DFT results

Q: What does ωB97M-V//ωB97X-D3(BJ) give for gaseous AlF2Br (name: bromodifluoroaluminium)?
A: The contribution of aluminum 3s atomic orbitals to the molecular orbital holding the excess electron in the relaxed anion is 42 %, the contribution of aluminum 3p atomic orbitals to the molecular orbital holding the excess electron in the relaxed anion is 27 %, the contribution of bromine 4p atomic orbitals to the molecular orbital holding the excess electron in the relaxed anion is 11 %, the contribution of fluorine 2p atomic orbitals to the molecular orbital holding the excess electron in the relaxed anion is 8 %, the residual weight of the relaxed anion's extra-electron orbital after projecting out the occupied free-atom shells is 11 % and the root-mean-square (RMS) radius of the orbital occupied by the extra electron in the geometry-optimized anion is 2.0 Å.

Q: What does ωB97M-V//ωB97X-D3(BJ) give for gaseous AlCl(NMe2) (name: chloro(dimethylamido)aluminium)?
A: The contribution of aluminum 3s atomic orbitals to the molecular orbital holding the excess electron in the relaxed anion is 50 %, the contribution of aluminum 3p atomic orbitals to the molecular orbital holding the excess electron in the relaxed anion is 28 %, the contribution of chlorine 3p atomic orbitals to the molecular orbital holding the excess electron in the relaxed anion is 9 %, the residual weight of the relaxed anion's extra-electron orbital after projecting out the occupied free-atom shells is 5 % and the root-mean-square (RMS) radius of the orbital occupied by the extra electron in the geometry-optimized anion is 2.0 Å.

Q: What does ωB97M-V//ωB97X-D3(BJ) give for gaseous Al(CF3)2 (name: bis(trifluoromethyl)aluminium)?
A: The contribution of aluminum 3s atomic orbitals to the molecular orbital holding the excess electron in the relaxed anion is 43 %, the contribution of aluminum 3p atomic orbitals to the molecular orbital holding the excess electron in the relaxed anion is 36 %, the contribution of carbon 2p atomic orbitals to the molecular orbital holding the excess electron in the relaxed anion is 6 %, the contribution of fluorine 2p atomic orbitals to the molecular orbital holding the excess electron in the relaxed anion is 6 %, the contribution of carbon 2s atomic orbitals to the molecular orbital holding the excess electron in the relaxed anion is 5 % and the residual weight of the relaxed anion's extra-electron orbital after projecting out the occupied free-atom shells is 5 %.

Task: estimate the ωB97M-V//ωB97X-D3(BJ) result for gaseous AlCl(OSiH3) (name: chloro(siloxo)aluminium).
Answer: contribution of aluminum 3s atomic orbitals to the molecular orbital holding the excess electron in the relaxed anion 53 %, contribution of aluminum 3p atomic orbitals to the molecular orbital holding the excess electron in the relaxed anion 22 %, contribution of chlorine 3p atomic orbitals to the molecular orbital holding the excess electron in the relaxed anion 12 %, residual weight of the relaxed anion's extra-electron orbital after projecting out the occupied free-atom shells 5 % and root-mean-square (RMS) radius of the orbital occupied by the extra electron in the geometry-optimized anion 1.9 Å